First-principles data

When Cd₄BeS₅ (space group #119) is calculated with SevenNet-l3i5 (machine-learned potential), the elastic constant C44 is 22.73 GPa, the VRH Poisson's ratio is 0.360, the longitudinal sound velocity v_l (polycrystalline) is 4.380 km s⁻¹, the transverse acoustic velocity v_T in polycrystalline form is 2.046 km s⁻¹ and the Debye temperature from elastic constants is 239.4 K.
We ran SevenNet-l3i5 (machine-learned potential) on Hf₂GeN (space group #194) and found that its elastic constant C44 is 79.62 GPa, its VRH Poisson's ratio is 0.336, its longitudinal sound velocity v_l (polycrystalline) is 4.689 km s⁻¹, its transverse acoustic velocity v_T in polycrystalline form is 2.332 km s⁻¹ and its Debye temperature from elastic constants is 314.8 K.
When SrCr₂C₂ (space group #139) is calculated with MACE-MPA-0 (machine-learned potential), the elastic constant C44 is 3.94 GPa, the VRH Poisson's ratio is 0.377, the longitudinal sound velocity v_l (polycrystalline) is 5.315 km s⁻¹, the transverse acoustic velocity v_T in polycrystalline form is 2.358 km s⁻¹ and the Debye temperature from elastic constants is 325.3 K.
When AgRhCuSi (space group #216) is calculated with HSE06, the elastic constant C44 is 48.30 GPa and the VRH Poisson's ratio is 0.431.
We ran EAM (force field) on Pd₂PtAu (space group #123) and found that its elastic constant C44 is 60.45 GPa, its VRH Poisson's ratio is 0.392, its longitudinal sound velocity v_l (polycrystalline) is 4.050 km s⁻¹, its transverse acoustic velocity v_T in polycrystalline form is 1.709 km s⁻¹ and its Debye temperature from elastic constants is 231.8 K.
We ran PBEsol on Cs₃KAu₄ (space group #221) and found that its elastic constant C44 is 1.79 GPa, its VRH Poisson's ratio is 0.321, its longitudinal sound velocity v_l (polycrystalline) is 1.668 km s⁻¹, its transverse acoustic velocity v_T in polycrystalline form is 0.857 km s⁻¹ and its Debye temperature from elastic constants is 81.34 K.
When TaS4 (space group P4/mcc) is calculated with PET-OMAD-S (machine-learned potential), the elastic constant C44 is 42.23 GPa, the VRH Poisson's ratio is 0.174, the longitudinal sound velocity v_l (polycrystalline) is 4.873 km s⁻¹, the transverse acoustic velocity v_T in polycrystalline form is 3.062 km s⁻¹ and the Debye temperature from elastic constants is 382.1 K.
When RhIrAl₂ (space group #225) is calculated with r²SCAN, the elastic constant C44 is 132.2 GPa, the VRH Poisson's ratio is 0.302, the longitudinal sound velocity v_l (polycrystalline) is 5.884 km s⁻¹, the transverse acoustic velocity v_T in polycrystalline form is 3.133 km s⁻¹ and the Debye temperature from elastic constants is 439.6 K.
When TiHfCAs (space group #186) is calculated with PET-MAD-S 1.6 (machine-learned potential), the elastic constant C44 is 157.1 GPa, the VRH Poisson's ratio is 0.183, the longitudinal sound velocity v_l (polycrystalline) is 6.068 km s⁻¹, the transverse acoustic velocity v_T in polycrystalline form is 3.780 km s⁻¹ and the Debye temperature from elastic constants is 508.2 K.
When Li₃ErBi₂ (space group #164) is calculated with PET-OMat-S (machine-learned potential), the elastic constant C44 is 26.37 GPa, the VRH Poisson's ratio is 0.232, the longitudinal sound velocity v_l (polycrystalline) is 3.090 km s⁻¹, the transverse acoustic velocity v_T in polycrystalline form is 1.826 km s⁻¹ and the Debye temperature from elastic constants is 212.8 K.
We ran PET-OMat-S (machine-learned potential) on Pd₅Sn₇ (space group #107) and found that its elastic constant C44 is 18.13 GPa, its VRH Poisson's ratio is 0.356, its longitudinal sound velocity v_l (polycrystalline) is 3.637 km s⁻¹, its transverse acoustic velocity v_T in polycrystalline form is 1.719 km s⁻¹ and its Debye temperature from elastic constants is 206.4 K.
We ran MACE-MPA-0+D3(BJ) (machine-learned potential) on Ba₂AlO₃Br (space group #129) and found that its elastic constant C44 is 26.29 GPa, its VRH Poisson's ratio is 0.234, its longitudinal sound velocity v_l (polycrystalline) is 4.032 km s⁻¹, its transverse acoustic velocity v_T in polycrystalline form is 2.377 km s⁻¹ and its Debye temperature from elastic constants is 297.0 K.
We ran PBEsol on half-Heusler TiNiGe (space group #216) and found that its elastic constant C44 is 99.92 GPa, its VRH Poisson's ratio is 0.262, its longitudinal sound velocity v_l (polycrystalline) is 6.421 km s⁻¹, its transverse acoustic velocity v_T in polycrystalline form is 3.644 km s⁻¹ and its Debye temperature from elastic constants is 493.9 K.
We ran MACE-MPA-0 (machine-learned potential) on LaPdAl (space group #187) and found that its elastic constant C44 is 30.93 GPa and its VRH Poisson's ratio is 0.387.
When TlGa₄AlSb₆ (space group #156) is calculated with PET-OMAD-S (machine-learned potential), the elastic constant C44 is 20.53 GPa, the VRH Poisson's ratio is 0.285, the longitudinal sound velocity v_l (polycrystalline) is 3.648 km s⁻¹, the transverse acoustic velocity v_T in polycrystalline form is 1.999 km s⁻¹ and the Debye temperature from elastic constants is 213.8 K.
When HfPt₂Ag (space group #123) is calculated with PET-OMat-S (machine-learned potential), the elastic constant C44 is 65.82 GPa and the VRH Poisson's ratio is 0.345.